Computed values

RhSc₃C₄ (Immm), r²SCAN geometry, a < b < c setting by DFT (r2SCAN) (remark: the lattice has imaginary phonons at 295 K in one or more functionals) → product ρλ of resistivity and mean free path (constant mean free path, along a) 14.0 ×10⁻¹⁶ Ω m², product ρλ of resistivity and mean free path (constant mean free path, along b) 11.6 ×10⁻¹⁶ Ω m², product ρλ of resistivity and mean free path (constant mean free path, along c) 93.2 ×10⁻¹⁶ Ω m², product ρλ of resistivity and mean free path (constant mean free path, from the conductivity's mean over directions) 17.9 ×10⁻¹⁶ Ω m²
rock salt tin monophosphide (Fm-3m), after r2SCAN structural relaxation by hybrid DFT (HSE06) → product ρλ of resistivity and mean free path (constant mean free path) 9.19 ×10⁻¹⁶ Ω m²